First-principles data

Calculations on HBr(ads) → Br(ads) + H(ads) on Mo(110) with 6.2 Br atoms per nm² preadsorbed (1.12 nm² of surface per periodic cell) with RPBE//rev-vdW-DF2 (remark: any barrier to entering the layer is left out; the saddle is mainly another motion than the bond's breaking) yield an energy of the transition state relative to the gas-phase reactant of 0.26 eV. Calculations on the reaction HCHO* → CH2* + O* on Ru(0001) precovered with 1.9 (EtCp) per nm² (1.59 nm² cell) with rev-vdW-DF2 (remark: this method missed its lab check on clean surfaces' barriers; any barrier to entering the layer is left out) yield an energy of the transition state relative to the gas-phase reactant of -0.40 eV.